Computed values

Ti2AgAu3 (Imma, #74) by DFT (PBEsol) (remark: doubtful: the cell and its end members may not have kept one structure) → energy of mixing from TiAg2 and TiAu2 in the P4/nmm structure -52.65 meV/atom